Computed values

crystal; case; method; remark; segregation energy at the preferred site with respect to the substitutional position in bulk Ir (negative = exothermic) [eV]
Ti at the Σ5 symmetric tilt grain boundary on the (310) plane with [001] tilt axis in fcc Ir; Γ = 1/0.94 atoms/nm²; RPBE; the same calculation in r2SCAN missed its lab check; -0.21